Within r²SCAN, Na diffusion by exchange with a vacancy in gold (Au) (Fm-3m) (on Au's site, paired with a vacancy of Au) is found to have a Q_B(Na, TS) from Bader charge analysis of 0.81 e, a local magnetic moment on Na in the transition state of 0 Bohr magnetons, a transition-state relaxation volume of -2.2 Å³ and a minimum Na-Au distance at the transition state of 2.88 Å.

Na on Si's site in Mo3Si (Pm-3n) was studied in r²SCAN, where its Bader charge on Na equals 0.69 e, its atomic magnetic moment of sodium equals 0 Bohr magnetons, its V_rel equals 4.6 Å³ and its d_min(Na-Mo) equals 2.78 Å.

Within r²SCAN, amorphous Ni50Ta50 with one Ta atom replaced by Na (mean over sites) (remark: a learned potential made the glass) is found to have a Bader charge of Na of 0.71 e, an atomic volume of Na from Bader analysis of 6.6 Å³, a local moment on the Na atom of 0 Bohr magnetons and a nearest-neighbor distance of Na of 2.50 Å.

Na diffusion by exchange with a vacancy in ditungsten carbide (W2C) (P-31m) (on W's site, paired with a vacancy of W) was studied in r²SCAN, where its Q_B(Na, TS) from Bader charge analysis equals 0.78 e, its local magnetic moment on Na in the transition state equals 0 Bohr magnetons, its transition-state relaxation volume equals -4.0 Å³, its minimum Na-C distance at the transition state equals 2.20 Å and its minimum Na-W distance at the transition state equals 2.85 Å.

Within r²SCAN, interstitial Na in Mo2C (Pbcn) is found to have a Bader charge on Na of 0.69 e, an atomic magnetic moment of sodium of 0 Bohr magnetons, a V_rel of 12.9 Å³, a d_min(Na-Mo) of 2.34 Å and a d_min(Na-C) of 2.36 Å.